DFT results

* LiCrPBr in P3m1, +4.5% biaxial strain in the (0001) plane: PBEsol (remark: doubtful) distance from Li to its farthest first-shell neighbor 2.796 Å
* NaLiSb2Se4 in Pmm2, +2% uniaxial strain along [001]: r2SCAN distance from Li to its farthest first-shell neighbor 2.857 Å, mean lateral strain ε_lat -0.300 %
* LiVAsO5 in Pnma, +1.5% uniaxial strain along [100]: PBE distance from Li to its farthest first-shell neighbor 2.244 Å, mean lateral strain ε_lat -0.359 %
* RbLiF2 in C2/c, +2% uniaxial strain along [100]: PBEsol distance from Li to its farthest first-shell neighbor 1.879 Å, mean lateral strain ε_lat -0.513 %
* Cs2LiSbBr6 in Amm2: PBE distance from Li to its farthest first-shell neighbor 3.218 Å
* LiC in Immm, -1.5% biaxial strain in the (100) plane: PBE distance from Li to its farthest first-shell neighbor 2.535 Å, εzz (z normal to the (100) plane) 0.492 %
* LiAgSe in P21, +1.5% biaxial strain in the (001) plane: PBEsol distance from Li to its farthest first-shell neighbor 3.455 Å, εzz (z normal to the (001) plane) -1.469 %
* m-lithium metazirconate, -1.5% biaxial strain in the (001) plane: PBE distance from Li to its farthest first-shell neighbor 2.376 Å, εzz (z normal to the (001) plane) 0.615 %
* Li7Pb2 in Cmmm, +1.5% uniaxial strain along [100]: r2SCAN distance from Li to its farthest first-shell neighbor 3.543 Å
* LiBSe2 in Cm, at 10 GPa: PBEsol distance from Li to its farthest first-shell neighbor 2.448 Å, ΔV/V -20.09 %
* NaLiC2 in C2/c, +0.75% biaxial strain in the (001) plane: PBE distance from Li to its farthest first-shell neighbor 2.399 Å, εzz (z normal to the (001) plane) -0.674 %
* Li2P3 in C2/m, at 4.5 GPa: PBE+D3(BJ) distance from Li to its farthest first-shell neighbor 2.461 Å, ΔV/V -8.242 %